Calculated properties

| crystal | symmetry | theory | result |
|---|---|---|---|
| monoclinic Rb3BAsP | Cc | r²SCAN+rVV10 | Vzz(B) -2.76 ×10²¹ V/m²; boron electric field gradient (EFG) asymmetry parameter 0.01; magnitude of e²qQ/h at the B site 2.71 MHz; highest B NQR frequency 1.35 MHz; Vzz(As) -1.70 ×10²¹ V/m²; arsenic electric field gradient (EFG) asymmetry parameter 0.61 |
| tetragonal HfCo2Pd | P4/mmm | r2SCAN meta-GGA | wavelength of the dip in reflectivity 400 nm; R_min at the reflectivity dip 56 % |
| tetragonal La2Rh3IrSn4 | P-4m2 | r2SCAN meta-GGA | lightness (L*) 75; CIELAB a* -1; b* 4; CIELAB chroma C* 4 |
| MgGa5 | C2/m | r2SCAN meta-GGA | reflectance at 450 nm 87 %; reflectance at 550 nm 88 %; reflectance at 633 nm 86 %; reflectance at 650 nm 86 % |
| cubic Ra2NiTaO6 | Fm-3m | r²SCAN+U | ΔHf -2.6 eV atom⁻¹ |
| monoclinic Y2SnF8 | C2/m | r²SCAN shifted to the HSE06 gap | long-wavelength refractive index 1.68; optical dielectric constant 2.83; refractive index at 589 nm 1.71; long-wavelength birefringence 0.024; birefringence at 589 nm 0.023; Abbe number Vd 46 |
| triclinic C2H8N4O4Se | P-1 | r²SCAN+rVV10 | elastic stiffness C11 64.8 GPa; elastic stiffness C12 10.0 GPa; elastic stiffness C13 30.6 GPa; elastic stiffness C22 22.8 GPa; elastic stiffness C23 12.2 GPa; elastic stiffness C33 38.5 GPa |
| tetragonal CaMg30MnO32 | P4/mmm | r²SCAN+U | bulk-to-shear modulus ratio 1.28; longitudinal sound velocity 9.58 km/s; transverse speed of sound 5.92 km/s; Debye-averaged speed of sound 6.53 km/s; T_Debye 918 K; minimum phonon thermal conductivity 2.7 W m-1 K-1 |
| monoclinic La2NiGa | P21/m | r2SCAN meta-GGA | plasma frequency ωp 2.30 eV; root-mean-square Fermi velocity 2.54 ×10⁵ m/s; product of resistivity and mean free path 25.9 ×10⁻¹⁶ Ω m²; min. plasma freq. 1.64 eV; maximum Drude plasma frequency 2.71 eV; ρ0λ along the best axis 20.8 ×10⁻¹⁶ Ω m² |
| Y4Pt3Ga | Pmm2 | r2SCAN meta-GGA | modulus of rigidity 32.1 GPa; Young's modulus E 86.9 GPa; ν 0.35; ρ_calc 9.33 g/cc; hydrostatic bulk modulus 98.3 GPa; universal elastic anisotropy (AU) 0.62 |
| tetragonal CuMnTe2 | P-4m2 | r²SCAN+rVV10 | Js 0.43 T; P(EF) 100 % |
| monoclinic C6H2N6O2 | P21/c | r²SCAN + SOC | magnitude of the valence-band spin splitting 0.00 meV; valence-band spin-splitting constant 0.00 eV Å; spin-orbit-induced spin splitting in the conduction band 0.00 meV; coefficient α of the linear-in-k spin splitting in the conduction band 0.00 eV Å |
| monoclinic CH3OSCl | P21/c | r²SCAN+rVV10 | mean atomic volume 13 A^3/atom |
| orthorhombic NaCuZrTeSe2 | Cmcm | r2SCAN meta-GGA | reflectance at 450 nm 35 %; reflectance at 550 nm 37 %; reflectance at 633 nm 38 %; reflectance at 650 nm 39 % |
| monoclinic Ag8InSn2 | C2/m | r2SCAN meta-GGA | reflectance at 450 nm 66 %; reflectance at 550 nm 67 %; reflectance at 633 nm 68 %; reflectance at 650 nm 68 % |
| monoclinic Cd2ScTaO6 | P21/c | r2SCAN meta-GGA | electron effective mass m* 0.39 m_e |